crystal	symmetry	case	functional	remark	result
zinc-blende GaSb	F-43m	Ag on Ga's site, with the pure elements as reservoirs	r²SCAN+rVV10 with HSE06 band edges	an unsure finite-size correction; not checked against measurements	formation energy with Fermi level in mid gap 1.55 eV; most stable charge with Fermi level in mid gap -2 e
Al₄Sb₃As	P-43m, no. 215	Al-site Bi, an ordered alloy, with the pure elements as reservoirs	r²SCAN+rVV10 with HSE06 band edges	not checked against measurements	formation energy with Fermi level in mid gap 1.80 eV; most stable charge with Fermi level in mid gap 0.00 e
GaAl3P4	P-43m	Sc on Al's site, an ordered alloy, with the pure elements as reservoirs	hybrid DFT (HSE06)	a hybrid suits this metal reservoir poorly; not checked against measurements	formation energy with Fermi level in mid gap -0.23 eV; most stable charge with Fermi level in mid gap 0.00 e; formation energy with Fermi level at valence band top (charge 0) -0.23 eV
ZnSe	-	interstitial Au atom (Au_i), with the pure elements as reservoirs	hybrid DFT (HSE06)	a lower state may be missing; not checked against measurements	formation energy with Fermi level in mid gap 2.15 eV; most stable charge with Fermi level in mid gap 1 e; formation energy with Fermi level at valence band top (charge +1) 0.94 eV
rhombohedral Bi2Te3	R-3m	interstitial Na, with the pure elements as reservoirs	hybrid DFT (HSE06)	a lower state may be missing; not checked against measurements	formation energy with Fermi level in mid gap -1.12 eV; most stable charge with Fermi level in mid gap 1 e; formation energy with Fermi level at valence band top (charge +1) -1.56 eV
Zn4SeS3	No. 215	Co substituting for Zn (Co_Zn), an ordered alloy, with the pure elements as reservoirs	rev-vdW-DF2 with HSE06 band edges	not checked against measurements	formation energy with Fermi level in mid gap 1.60 eV; most stable charge with Fermi level in mid gap 0.00 e
MgZnO2	Pmc21	interstitial Al, an ordered alloy, with the pure elements as reservoirs	rev-vdW-DF2 with HSE06 band edges	a lower state may be missing; an unsure finite-size correction; not checked against measurements	formation energy with Fermi level in mid gap -1.62 eV; most stable charge with Fermi level in mid gap 3 e
Ga7AlAs8	No. 216	Na substituting for Ga (Na_Ga), an ordered alloy, on the 24g site with 4 As neighbours at a mean 2.46 Å, with the pure elements as reservoirs	rev-vdW-DF2 with HSE06 band edges	a lower state may be missing; not checked against measurements	formation energy with Fermi level in mid gap 2.10 eV; most stable charge with Fermi level in mid gap -2 e
PbZrO3	Pbam	Hf on Pb's site, on the 4g site with 4 O neighbours at a mean 2.50 Å, with the pure elements as reservoirs	rev-vdW-DF2 with HSE06 band edges	not checked against measurements	formation energy with Fermi level in mid gap -4.55 eV; most stable charge with Fermi level in mid gap 2 e
Al7BN8	Cm	interstitial Ag, an ordered alloy, with the pure elements as reservoirs	rev-vdW-DF2 with HSE06 band edges	a lower state may be missing; not checked against measurements	formation energy with Fermi level in mid gap 4.89 eV; most stable charge with Fermi level in mid gap 1 e
alpha-quartz GeO2	P3121	Bi on Ge's site, with the pure elements as reservoirs	r²SCAN with HSE06 band edges	not converged with the cell's size; not checked against measurements	formation energy with Fermi level in mid gap 3.74 eV; most stable charge with Fermi level in mid gap 0.00 e
GaAlSb2	No. 115	Sc substituting for Ga (Sc_Ga), an ordered alloy, with the pure elements as reservoirs	hybrid DFT (HSE06)	a hybrid suits this metal reservoir poorly; not checked against measurements	formation energy with Fermi level in mid gap -0.25 eV; most stable charge with Fermi level in mid gap 0.00 e; formation energy with Fermi level at valence band top (charge 0) -0.25 eV